Computed values

the first transition state in the aqueous cleavage of the Si-C bond of Si(OH)3-CH3 (a cluster model of a low-k organosilicate) by F⁻ (no further explicit waters, etchant at 1 mol/L, associative path; at this point: Si-F forms) was studied in ωB97M-V/SMD//B3LYP-D4, where its Si-C WBO (bond to leaving group) equals 0.77, its intrinsic atomic orbital (IAO) charge on the Si center equals 1.83 e, its charge of the departing C atom in the intrinsic atomic orbital basis equals -0.94 e and its Wiberg bond order of the Si–F bond being formed equals 0.18.
the intermediate in the aqueous oxidation of the Si-C bond of Si(OH)F2-CH3 (a cluster model of a low-k organosilicate) by HO2⁻ (3 further explicit waters, etchant at 1 mol/L, multistep oxidation; at this point: adduct) was studied in ωB97M-V/SMD//B3LYP-D4, where its Si-C WBO (bond to leaving group) equals 0.75, its intrinsic atomic orbital (IAO) charge on the Si center equals 1.86 e and its charge of the departing C atom in the intrinsic atomic orbital basis equals -0.93 e.
the second transition state in the aqueous cleavage of the Si-C bond of Si(OH)2F-CH3 (a cluster model of a low-k organosilicate) by OH⁻ with N(CH3)4⁺ (3 further explicit waters, etchant at 1 mol/L, its parts already together, associative path; at this point: Si-C breaks and H transfer) was studied in ωB97M-V/SMD//B3LYP-D4, where its Si-C WBO (bond to leaving group) equals 0.21, its intrinsic atomic orbital (IAO) charge on the Si center equals 1.93 e and its charge of the departing C atom in the intrinsic atomic orbital basis equals -1.00 e.
Within ωB97M-V/SMD//B3LYP-D4, the first transition state in aqueous cleavage of the Si-C bond of Si(OH)3-CH3 (cluster model of a low-k organosilicate) by HF2⁻ (1 further explicit water, etchant at 1 mol/L, associative path; at this point: Si-F forms) is found to have a Si-C WBO (bond to leaving group) of 0.78, an intrinsic atomic orbital (IAO) charge on the Si center of 1.82 e, a charge of the departing C atom in the intrinsic atomic orbital basis of -0.93 e and a Wiberg bond order of the Si–F bond being formed of 0.21.
Within ωB97M-V/SMD//B3LYP-D4, the second transition state in the aqueous cleavage of the Si-C bond of Si(OSiH3)2(OH)-CH3 (a cluster model of a low-k organosilicate) by water (helped by NH3) (3 further explicit waters, etchant at 1 mol/L, associative path; at this point: Si-C breaks and H transfer) is found to have a Si-C WBO (bond to leaving group) of 0.23, an intrinsic atomic orbital (IAO) charge on the Si center of 1.86 e and a charge of the departing C atom in the intrinsic atomic orbital basis of -1.01 e.
the first transition state in the aqueous cleavage of the Si-C bond of Si(OH)3-C2H5 (a cluster model of a low-k film, as made or after a plasma) by HF2⁻ (3 further explicit waters, etchant at 1 mol/L, associative path; at this point: Si-F forms) was studied in ωB97M-V/SMD//B3LYP-D4, where its Si-C WBO (bond to leaving group) equals 0.77, its intrinsic atomic orbital (IAO) charge on the Si center equals 1.82 e, its charge of the departing C atom in the intrinsic atomic orbital basis equals -0.74 e and its Wiberg bond order of the Si–F bond being formed equals 0.19.
Within ωB97M-V/SMD//B3LYP-D4, the intermediate in the aqueous cleavage of the Si-C bond of Si(OH)3-CH3 (a cluster model of a low-k organosilicate) by HF (1 further explicit water, etchant at 1 mol/L, associative path; at this point: adduct) is found to have a Si-C WBO (bond to leaving group) of 0.69, an intrinsic atomic orbital (IAO) charge on the Si center of 1.84 e, a charge of the departing C atom in the intrinsic atomic orbital basis of -0.97 e and a new-bond Si–F Wiberg index of 0.43.
Within ωB97M-V/SMD//B3LYP-D4, the intermediate in the aqueous cleavage of the Si-C bond of SiF3-CH=CH2 (a cluster model of a low-k film, as made or after a plasma) by acid hydrolysis with H3O⁺ (3 further explicit waters, etchant at 1 mol/L, associative path; at this point: adduct) is found to have a Si-C WBO (bond to leaving group) of 0.79, an intrinsic atomic orbital (IAO) charge on the Si center of 1.93 e, a charge of the departing C atom in the intrinsic atomic orbital basis of -0.64 e and a new-bond Si–O Wiberg index of 0.34.
the second transition state in the aqueous cleavage of the Si-C bond of Si(OH)2F-CH3 (a cluster model of a low-k organosilicate) by H3PO4 (3 further explicit waters, etchant at 1 mol/L, associative path; at this point: Si-C breaks and 2 H transfers) was studied in ωB97M-V/SMD//B3LYP-D4, where its Si-C WBO (bond to leaving group) equals 0.45, its intrinsic atomic orbital (IAO) charge on the Si center equals 1.89 e and its charge of the departing C atom in the intrinsic atomic orbital basis equals -0.87 e.
the second transition state in the aqueous oxidation of the Si-C bond of Si(OH)F2-CH3 (a cluster model of a low-k organosilicate) by H2O2 (3 further explicit waters, etchant at 1 mol/L, multistep oxidation; at this point: C-O forms, Si-C breaks, O-O breaks and H transfer) was studied in ωB97M-V/SMD//B3LYP-D4 (remark: probably too high, as this functional overestimates saddles with a long O-O bond), where its Si-C WBO (bond to leaving group) equals 0.52, its intrinsic atomic orbital (IAO) charge on the Si center equals 1.92 e and its charge of the departing C atom in the intrinsic atomic orbital basis equals -0.81 e.
the second transition state in the aqueous cleavage of the Si-C bond of SiF3-CH2OH (a cluster model of a low-k film, as made or after a plasma) by acid hydrolysis with H3O⁺ (3 further explicit waters, etchant at 1 mol/L, associative path; at this point: Si-O forms, Si-C breaks and H transfer) was studied in ωB97M-V/SMD//B3LYP-D4, where its Si-C WBO (bond to leaving group) equals 0.43, its intrinsic atomic orbital (IAO) charge on the Si center equals 1.98 e and its charge of the departing C atom in the intrinsic atomic orbital basis equals -0.42 e.
the first transition state in the aqueous cleavage of the Si-C bond of Si(OH)3-CF3 (a cluster model of a low-k film, as made or after a plasma) by HF (3 further explicit waters, etchant at 1 mol/L, associative path; at this point: Si-F forms and 2 H transfers) was studied in ωB97M-V/SMD//B3LYP-D4, where its Si-C WBO (bond to leaving group) equals 0.67, its intrinsic atomic orbital (IAO) charge on the Si center equals 1.77 e, its charge of the departing C atom in the intrinsic atomic orbital basis equals 0.57 e and its Wiberg bond order of the Si–F bond being formed equals 0.14.
Within ωB97M-V/SMD//B3LYP-D4, the third transition state in the aqueous cleavage of the Si-C bond of SiF3-C≡CH (a cluster model of a low-k film, as made or after a plasma) by water (3 further explicit waters, in pure water, associative path; at this point: Si-C breaks and 2 H transfers) is found to have a Si-C WBO (bond to leaving group) of 0.34, an intrinsic atomic orbital (IAO) charge on the Si center of 2.00 e and a charge of the departing C atom in the intrinsic atomic orbital basis of -0.49 e.
Within ωB97M-V/SMD//B3LYP-D4, the first transition state in the aqueous cleavage of the Si-C bond of Si(OSiH3)2(OH)-CH3 (a cluster model of a low-k organosilicate) by water (helped by ethylenediamine) (3 further explicit waters, etchant at 1 mol/L, associative path; at this point: Si-O forms and H transfer) is found to have a Si-C WBO (bond to leaving group) of 0.80, an intrinsic atomic orbital (IAO) charge on the Si center of 1.76 e, a charge of the departing C atom in the intrinsic atomic orbital basis of -0.91 e and a Wiberg bond order of the Si–O bond being formed of 0.25.